[r²SCAN] monoclinic hafnia (space group #14), tin-niobium pair (SnHf–NbHf), most stable geometry for each charge state (remark: not checked against measurements): lowest principal value of the elastic dipole (positive if it expands the crystal) (charge +1, Fermi level at the valence band top) = -7.6 eV, middle principal value of the elastic dipole (positive if it expands the crystal) (charge +1, Fermi level at the valence band top) = -4.2 eV, highest principal value of the elastic dipole (positive if it expands the crystal) (charge +1, Fermi level at the valence band top) = 1.0 eV
[r²SCAN] theta-aluminum oxide (space group #12), interstitial ruthenium atom (Ru_i), most stable configuration on the diffusion path (remark: the supercell may bias an open shell's anisotropy; not checked against measurements): lowest principal value of the elastic dipole (positive if it expands the crystal) (charge +1, Fermi level at the valence band top) = 5.9 eV, middle principal value of the elastic dipole (positive if it expands the crystal) (charge +1, Fermi level at the valence band top) = 18.4 eV, highest principal value of the elastic dipole (positive if it expands the crystal) (charge +1, Fermi level at the valence band top) = 30.5 eV